Calculations on the third transition state in the aqueous cleavage of the Si-B bond of SiF3-BH3⁻ (a cluster model of boron-doped silicon) by HF (3 further explicit waters, etchant at 1 mol/L, associative path; at this point: Si-B breaks) with B3LYP-D4/C-PCM yield a Si-B distance (bond to the leaving group) of 2.547 Å and a magnitude of the imaginary frequency of 87 cm-1.
Calculations on Ar diffusion along the coincidence interface of Rh(111) with Ti-terminated TiN(111) (matched at 16:13 surface cells, rotated by 13.9°, TiN strained by -0.4% and -0.4%) with RPBE (remark: the same calculation in r2SCAN missed its lab check; an idealized interface) yield a segregation energy from its most stable site in bulk Rh (negative if bound) of -0.82 eV.